Simulation summary

Si substituting for Al at the Σ3 (112)[1-10] symmetric tilt grain boundary in RuAl with the CsCl structure, one solute atom per 0.87 nm² by RPBE (remark: not checked against measurements) -> ΔE_seg for the lowest-energy segregation site, bulk RuAl substitutional reference (negative = attractive) 0.07 eV
Cl substituting for Ru at the coincidence interface of RuAl(110) with N-terminated TiN(111), substituting for Ru 0.9 Å from the interface plane, one solute atom per 1.64 nm², matched at 13:21 surface cells, rotated by 11.3°, TiN strained by 1.7% and -1.2% by r2SCAN meta-GGA (remark: not checked against measurements; an idealized interface, with no sites tried inside the TiN) -> E_seg vs. substitutional solute in bulk RuAl (E_seg < 0: segregation favored) -1.44 eV
Ti substituting for Ru at the metastable form of the coincidence interface of RuAl(110) with O-terminated α-quartz SiO2(0001), substituting on the most open Ru site, one solute atom per 1.26 nm², matched at 10:6 surface cells, rotated by 0°, SiO2 strained by 1.1% and -1% by r2SCAN meta-GGA (remark: not checked against measurements; an idealized interface, with no sites tried inside the SiO2; the partner has distorted; the clean interface may be only metastable; the host has moments that may be an artifact; the interface was relaxed in a higher electronic state) -> E_seg vs. substitutional solute in bulk RuAl (E_seg < 0: segregation favored) -2.98 eV
Cl substituting for Ru at the coincidence interface of RuAl(110) with Ta-terminated WC-type TaN(0001), substituting for Ru 0.4 Å from the interface plane, one solute atom per 1.51 nm², matched at 6:10 surface cells, rotated by 24.7°, TaN strained by 1.6% and -0.5% by r2SCAN meta-GGA (remark: not checked against measurements; an idealized interface, with no sites tried inside the TaN) -> E_seg vs. substitutional solute in bulk RuAl (E_seg < 0: segregation favored) 0.04 eV